Calculated properties

Formula & Space group & System & Functional & net unpaired spin inside the atomic Voronoi polyhedron [electrons] \\
\hline
monoclinic HfO2 & P21/c & Nb on Hf's site next to a vacancy of O, charge 0, spin 1/2, on the O site with 4 Hf at a mean 2.20 Å, about C1 symmetry, nucleus: Hf with 7 O at 2.04 to 2.26 Å, 3.32 Å from the atom with the most spin & PBEsol on HSE06 geometries & 0.004 \\